* Rb4AcNp3O12 (Im-3m): r²SCAN shifted to the HSE06 gap onset of direct absorption at 10 per μm 3.26 eV, direct absorption at 589 nm 0.00 per μm, efficiency of an ideal solar cell 0.5 μm thick by direct absorption 3.8 %
* Cs2LiTlCl6 (#225): r²SCAN+rVV10 shifted to the HSE06 gap onset of direct absorption at 10 per μm 3.79 eV, direct absorption at 589 nm 0.00 per μm, efficiency of an ideal solar cell 0.5 μm thick by direct absorption 2.7 %
* Cs2NaAsF6 (#225): r²SCAN shifted to the HSE06 gap onset of direct absorption at 10 per μm 6.13 eV, direct absorption at 589 nm 0.00 per μm, efficiency of an ideal solar cell 0.5 μm thick by direct absorption 0.0 %
* KFe2PdCl8 (#12): r²SCAN+U+rVV10 shifted to the HSE06 gap onset of direct absorption at 10 per μm 1.83 eV, efficiency of an ideal solar cell 0.5 μm thick by direct absorption 27.9 %
* CsAuI2Cl (#139): r²SCAN+rVV10 shifted to the HSE06 gap onset of direct absorption at 10 per μm 0.89 eV, efficiency of an ideal solar cell 0.5 μm thick by direct absorption 25.7 %
* NaBaYWO6 (F-43m): r²SCAN shifted to the HSE06 gap onset of direct absorption at 10 per μm 4.62 eV, direct absorption at 589 nm 0.00 per μm, efficiency of an ideal solar cell 0.5 μm thick by direct absorption 0.0 %
* sodalite-type Ca4Al6O12Te: r²SCAN shifted to the HSE06 gap onset of direct absorption at 10 per μm 5.23 eV, direct absorption at 589 nm 0.00 per μm, efficiency of an ideal solar cell 0.5 μm thick by direct absorption 0.0 %
* Sr3CuRhO6 (#15): r²SCAN shifted to the HSE06 gap onset of direct absorption at 10 per μm 1.69 eV, efficiency of an ideal solar cell 0.5 μm thick by direct absorption 26.7 %